Within HSE06 on r²SCAN geometries, an O atom (bonded to 3 Ga; 3.93 Å from the defect) at interstitial H (charge -1; as a hydroxyl; nearest metals Ga at 2.3 Å, Ga at 2.5 Å, Ga at 2.6 Å, Ga at 2.7 Å and Ga at 2.7 Å) in amorphous In-Ga mixed oxide with a molar In-to-Ga ratio of 1:5 (remark: such values missed their lab check; a learned potential made the glass; metals trap two of the electrons, and in HSE06 such forms are almost never as stable as charge +1; includes a lasting rearrangement of the glass) is found to have a C_Q(¹⁷O) of 5.70 MHz.
Within r²SCAN with semicore states, an O atom (bonded to 2 In, 1 Ga and 1 Zn at 1.84 to 2.30 Å) in amorphous oxide with a metal composition of In:Ga:Zn = 2:1:3 (pristine, quenched model 5) (remark: such values missed their lab check; a learned potential made the glass; the sign means little, as η is near 1) is found to have a C_Q(¹⁷O) of -2.46 MHz.
Within LAK on r²SCAN geometries, an O atom (bonded to 3 Ga; 3.30 Å from the defect) (the lower in coupling of 2 such) at interstitial H (charge -1; as H on metal; nearest metals Ga at 1.6 Å, Ga at 2.8 Å, Ga at 2.9 Å, Ga at 3.0 Å and Ga at 3.2 Å) in am-Ga2O3 (remark: such values missed their lab check; a learned potential made the glass; usually not the lowest form at this charge) is found to have a C_Q(¹⁷O) of 4.96 MHz.
An O atom (bonded to 3 Ga at 1.87 to 2.14 Å) in amorphous oxide with a metal composition of In:Ga:Zn = 1:4:1 (pristine, quenched model 6) was studied in r²SCAN with semicore states (remark: such values missed their lab check; a learned potential made the glass), where its C_Q(¹⁷O) equals 6.42 MHz.
Within LAK on r²SCAN geometries, an O atom (neighbours Ga at 1.97 Å (which has 5 O), In at 2.08 Å (5 O), In at 2.14 Å (5 O), In at 2.33 Å (7 O); 3.69 Å from the defect) at interstitial H (charge -1; as H on metal; nearest metals Ga at 1.8 Å, In at 1.9 Å, In at 3.0 Å, In at 3.6 Å and In at 3.7 Å) in amorphous In-Ga oxide (In:Ga = 1:1) (remark: such values missed their lab check; a learned potential made the glass; usually not the lowest form at this charge; includes a lasting rearrangement of the glass) is found to have a C_Q(¹⁷O) of 2.66 MHz and a quadrupolar asymmetry of 0.62.
Within DFT-r2SCAN, an O atom (bonded to 3 In; to 2 In and 1 Zn without the defect; 3.57 Å from the defect) at an O vacancy holding one H (charge +1; as H on metal; the missing O was bonded to 3 In and 1 Zn; nearest metals In at 2.3 Å, In at 2.4 Å, In at 2.4 Å, Zn at 2.7 Å and In at 2.9 Å) in amorphous In-Zn mixed oxide with a molar In-to-Zn ratio of 2:1 (remark: such values missed their lab check; a learned potential made the glass; the structure isn't a minimum in HSE06; includes a lasting rearrangement of the glass; the sign means little, as η is near 1) is found to have a C_Q(¹⁷O) of 4.00 MHz and a quadrupolar asymmetry of 0.93.
Within DFT-r2SCAN, an O atom (bonded to 1 Ga and 3 Zn; 2.98 Å from the defect) at an O vacancy holding one H (charge -1; as H on metal; the missing O was bonded to 1 Ga and 3 Zn; nearest metals Zn at 1.7 Å, Ga at 1.9 Å, Zn at 1.9 Å, Zn at 2.0 Å and Zn at 3.5 Å) in amorphous Ga-Zn mixed oxide with a molar Ga-to-Zn ratio of 1:2 (remark: such values missed their lab check; a learned potential made the glass; it may ionize in a larger cell; metals trap two of the electrons, and in HSE06 such forms are almost never as stable as charge +1) is found to have a C_Q(¹⁷O) of -3.15 MHz and a quadrupolar asymmetry of 0.62.
Within LAK on r²SCAN geometries, an O atom (bonded to 1 In, 1 Ga and 1 Zn at 1.90 to 2.09 Å) in amorphous oxide with a metal composition of In:Ga:Zn = 2:3:1 (pristine, quenched model 6) (remark: such values missed their lab check; a learned potential made the glass) is found to have a C_Q(¹⁷O) of 3.50 MHz.
Within r²SCAN with semicore states, an O atom (bonded to 3 In and 1 Ga at 1.95 to 2.39 Å) in amorphous In-Ga oxide (In:Ga = 2:1) (defect-free, quenched sample 4) (remark: such values missed their lab check; a learned potential made the glass) is found to have a C_Q(¹⁷O) of 2.98 MHz.
An O atom (bonded to 2 Ga and 1 Zn at 1.86 to 2.09 Å) in amorphous Ga-Zn mixed oxide with a molar Ga-to-Zn ratio of 5:1 (pristine, quenched model 6) was studied in LAK on r²SCAN geometries (remark: such values missed their lab check; a learned potential made the glass), where its C_Q(¹⁷O) equals 5.31 MHz.
Within LAK on r²SCAN geometries, an O atom (bonded to 2 In and 1 Zn at 1.86 to 2.10 Å) in amorphous oxide with a metal composition of In:Ga:Zn = 1:1:4 (pristine, quenched model 6) (remark: such values missed their lab check; a learned potential made the glass) is found to have a C_Q(¹⁷O) of 4.81 MHz.
Within r²SCAN with semicore states, an O atom (bonded to 3 In and 1 Zn at 1.92 to 2.44 Å) in amorphous oxide with a metal composition of In:Ga:Zn = 3:2:1 (pristine, quenched model 4) (remark: such values missed their lab check; a learned potential made the glass) is found to have a C_Q(¹⁷O) of -2.58 MHz.
An O atom (bonded to 3 In; 3.55 Å from the defect) at an O vacancy holding two H (charge +2; as one H on metal and a hydroxyl; the missing O was bonded to 3 Ga; nearest metals Ga at 1.8 Å, Ga at 2.3 Å, Ga at 2.7 Å, Ga at 3.0 Å and Ga at 3.0 Å) in amorphous In-Ga mixed oxide with a molar In-to-Ga ratio of 1:2 was studied in LAK on r²SCAN geometries (remark: such values missed their lab check; a learned potential made the glass), where its C_Q(¹⁷O) equals 5.31 MHz.
Within LAK on r²SCAN geometries, an O atom (bonded to 2 In and 2 Zn; 3.89 Å from the defect) at interstitial H (charge -1; as a hydroxyl; nearest metals Zn at 2.4 Å, Zn at 2.6 Å, Zn at 2.7 Å, Zn at 2.9 Å and Zn at 3.0 Å) in amorphous In-Zn mixed oxide with a molar In-to-Zn ratio of 1:5 (remark: such values missed their lab check; a learned potential made the glass; it may ionize in a larger cell; metals trap two of the electrons, and in HSE06 such forms are almost never as stable as charge +1) is found to have a C_Q(¹⁷O) of 2.50 MHz.
An O atom (bonded to 4 Zn; 3.17 Å from the defect) at an O vacancy (charge 0; the missing O was bonded to 4 Zn; nearest metals Zn at 1.6 Å, Zn at 1.7 Å, Zn at 1.7 Å, Zn at 2.0 Å and Zn at 3.1 Å) in amorphous Ga-Zn mixed oxide with a molar Ga-to-Zn ratio of 1:5 was studied in HSE06 on r²SCAN geometries (remark: such values missed their lab check; a learned potential made the glass), where its C_Q(¹⁷O) equals -2.36 MHz.
An O atom (bonded to 3 In and 1 Zn; 2.88 Å from the defect) at an O vacancy holding one H (charge -1; as H on metal; the missing O was bonded to 4 In; nearest metals In at 1.7 Å, In at 1.9 Å, In at 2.6 Å, In at 2.6 Å and In at 4.0 Å) in amorphous In-Ga-Zn oxide (In:Ga:Zn = 10:1:1) was studied in DFT-r2SCAN (remark: such values missed their lab check; a learned potential made the glass; it may ionize in a larger cell; metals trap two of the electrons, and in HSE06 such forms are almost never as stable as charge +1), where its C_Q(¹⁷O) equals 3.05 MHz and its quadrupolar asymmetry equals 0.89.
Within HSE06 on r²SCAN geometries, an O atom (bonded to 1 In and 2 Ga; 3.54 Å from the defect) at interstitial H (charge -1; as a hydroxyl; nearest metals Ga at 2.3 Å, Zn at 2.4 Å, Zn at 2.7 Å, In at 2.8 Å and Ga at 2.8 Å) in amorphous oxide with a metal composition of In:Ga:Zn = 1:3:2 (remark: such values missed their lab check; a learned potential made the glass; metals trap two of the electrons, and in HSE06 such forms are almost never as stable as charge +1; includes a lasting rearrangement of the glass) is found to have a C_Q(¹⁷O) of 4.60 MHz.
Within HSE06 on r²SCAN geometries, an O atom (bonded to 3 In and 1 Zn; to 4 In and 1 Zn without the defect; 3.03 Å from the defect) at an O vacancy with one H 3.5 Å away (charge -1; as H on metal; the missing O was bonded to 1 In and 3 Zn; the metals nearest to the vacant site are In at 1.6 Å, In at 1.8 Å, Zn at 2.0 Å, Zn at 3.6 Å and In at 3.9 Å) in amorphous InGaZnO4 (cooled at 270 K/ps) (remark: such values missed their lab check; a learned potential made the glass; metals trap two of the electrons, and in HSE06 such forms are almost never as stable as charge +1; includes a lasting rearrangement of the glass) is found to have a C_Q(¹⁷O) of 4.18 MHz.
An O atom (bonded to 1 In and 3 Zn; 3.77 Å from the defect) at an O vacancy with one H 2.3 Å away (charge -1; as H on metal; the missing O was bonded to 1 In and 3 Zn; the metals nearest to the vacant site are In at 1.9 Å, Zn at 2.0 Å, Zn at 2.2 Å, Zn at 2.2 Å and In at 3.0 Å) in amorphous In-Zn mixed oxide with a molar In-to-Zn ratio of 1:1 was studied in LAK on r²SCAN geometries (remark: such values missed their lab check; a learned potential made the glass; it may ionize in a larger cell; metals trap two of the electrons, and in HSE06 such forms are almost never as stable as charge +1), where its C_Q(¹⁷O) equals 1.94 MHz.
An O atom (bonded to 2 In and 1 Ga; 2.64 Å from the defect) at interstitial H (charge -1; as a hydroxyl; nearest metals Zn at 2.6 Å, In at 2.7 Å, In at 3.0 Å, In at 3.1 Å and In at 3.1 Å) in amorphous oxide with a metal composition of In:Ga:Zn = 2:1:1 was studied in DFT-r2SCAN (remark: such values missed their lab check; a learned potential made the glass; metals trap two of the electrons, and in HSE06 such forms are almost never as stable as charge +1; includes a lasting rearrangement of the glass), where its C_Q(¹⁷O) equals 3.80 MHz and its quadrupolar asymmetry equals 0.37.
Within HSE06 on r²SCAN geometries, an O atom (bonded to 2 In and 1 Ga; 3.28 Å from the defect) at an O vacancy (charge 0; the missing O was bonded to 2 In, 1 Ga and 1 Zn; nearest metals Zn at 1.7 Å, Ga at 1.7 Å, In at 2.4 Å, In at 2.4 Å and Ga at 3.3 Å) in amorphous oxide with a metal composition of In:Ga:Zn = 4:1:1 (remark: such values missed their lab check; a learned potential made the glass) is found to have a C_Q(¹⁷O) of 6.00 MHz.
An O atom (bonded to 3 Ga; 3.69 Å from the defect) at interstitial H (charge +1; as a hydroxyl; nearest metals Zn at 2.3 Å, Ga at 2.4 Å, Zn at 2.8 Å, Ga at 3.0 Å and Ga at 3.1 Å) in amorphous Ga-Zn mixed oxide with a molar Ga-to-Zn ratio of 2:1 was studied in LAK on r²SCAN geometries (remark: such values missed their lab check; a learned potential made the glass), where its C_Q(¹⁷O) equals 5.45 MHz.
An O atom (bonded to 2 Ga and 1 Zn; 3.19 Å from the defect) at an O vacancy (charge +2; the missing O was bonded to 1 In and 2 Ga; nearest metals Ga at 2.1 Å, Ga at 2.3 Å, In at 3.2 Å, In at 3.4 Å and Ga at 3.5 Å) in amorphous oxide with a metal composition of In:Ga:Zn = 1:2:1 was studied in DFT-r2SCAN (remark: such values missed their lab check; a learned potential made the glass; the structure isn't a minimum in HSE06; includes a lasting rearrangement of the glass), where its C_Q(¹⁷O) equals 6.07 MHz and its quadrupolar asymmetry equals 0.49.
An O atom (bonded to 4 In at 2.18 to 2.28 Å) (the higher in coupling of 2 such) in amorphous In2O3 (defect-free, quenched sample 5) was studied in r²SCAN with semicore states (remark: such values missed their lab check; a learned potential made the glass; the sign means little, as η is near 1), where its C_Q(¹⁷O) equals 2.44 MHz.